δ′-Ti2N (space group I41/amd) | DFT-r2SCAN | density of states within about 0.4 eV of the Fermi level 0.460 states/eV per atom
Mg4Ca2Se3S3 (space group P2/m), 1/1 superlattice | DFT-HSE06 | volume 21 Å³/atom
Y-Pt-Al compound Y2PtAl (space group Amm2) | DFT-PBEsol | formation energy -0.8 eV/atom
VCrPt2 (space group P4/mmm), 1 + 1 superlattice | MACE-MPA-0 (machine-learned potential) | volume 14 Å³/atom
Lu2La2SiGeO (space group I4mm), 1/1 superlattice | HSE12s | volume 23 Å³/atom
HfZr6In (space group P-6m2) | mBEEF (remark: doubtful: it includes the strain energy of another functional's geometry) | formation energy -0.1 eV/atom
W (space group Im-3m) | EAM (force field) | longitudinal speed of sound in a polycrystal 5.193 km/s | transverse speed of sound in a polycrystal 2.869 km/s | elastic Debye temperature 378.9 K [experiment: longitudinal speed of sound = 5.22 km/s (ultrasonic), transverse speed of sound = 2890 m/s (298 K, annealed), Debye temperature = 383 K (A2)]
Fe2InS2 (space group I4/mmm) | DFT-HSE06 (remark: doubtful: it includes the strain energy of another functional's geometry) | formation energy 0.2 eV/atom
Ga4InAlAu2La2 (space group Pmm2), 1/1 superlattice | DFT-r2SCAN | mean distance from Al to its 4 nearest neighbours 2.616 Å
Zr-Rh-Pd-Ag compound ZrRhPdAg (space group Pmmm) | DFT-r2SCAN | lattice constant a 3.729 Å | lattice constant b 4.058 Å | lattice constant c 4.307 Å | density 10.41 g/cm³ | mean distance to the nearest neighbour 2.756 Å | mean distance from Zr to its 12 nearest neighbours 2.854 Å
Pd-Al compound PdAl (space group Pnma) | DFT-PBEsol (remark: doubtful: it relaxed to a cell whose proportions differ from the given one's by over 8%) | calculated band gap 0.0 eV
Pd-Ru compound PdRu (space group P-6m2), 1/1 superlattice | DFT (LDA) | density of states within about 0.4 eV of the Fermi level 1.415 states/eV per atom